DFT results

Q: What does BLYP give for the (100) surface of Ir2Sn3 in C2/c (9.9 Å film) (remark: doubtful: it includes the strain energy of another functional's geometry)?
A: The surface formation energy is 0.75 J m-2.

Task: estimate the r²SCAN+rVV10 result for a neutral Zr vacancy (site 2 of 3) in HfZr3VN5 in I4mm (50-atom cell) (remark: not the ground state).
Answer: average DOS within approximately ±0.4 eV of the Fermi level 0.331 states/eV per atom, spin polarisation near the Fermi level 28.77 %, net spin magnetization integrated over the cell 11.34 μB and largest atomic spin magnetic moment 1.979 μB

Task: estimate the MACE-MPA-0 (machine-learned potential) result for TiVNi₂Si₄ in I4/mmm, no. 139.
Answer: Voigt–Reuss–Hill shear modulus 64.47 GPa, aggregate Young's modulus Y (VRH) 172.4 GPa, C11 304.6 GPa, C12 83.45 GPa, C13 144.7 GPa and C33 235.8 GPa

Task: estimate the TM result for RuCo₂NiRh₂Al₆ in Pmm2, no. 25.
Answer: average DOS within approximately ±0.4 eV of the Fermi level 0.343 states/eV per atom